NiCoPt2Ge2 [P-4m2, No. 115] was studied in MACE-MPA-0 (machine-learned potential) (remark: without LO-TO splitting), where its highest optical phonon frequency at Γ equals 270 cm-1.
Within PET-OMat-S (machine-learned potential), In3LiCo4 [P4/mmm, No. 123] (remark: without LO-TO splitting) is found to have a highest optical phonon frequency at Γ of 470 cm-1.
Ga2Ca3O6 [I4/mmm, No. 139] was studied in vdW-DF3-opt1 (remark: without LO-TO splitting), where its highest optical phonon frequency at Γ equals 691 cm-1.
AlGa2B2N5 [R3m, No. 160] was studied in PET-MAD-S 1.6 (machine-learned potential) (remark: without LO-TO splitting), where its highest optical phonon frequency at Γ equals 1212 cm-1.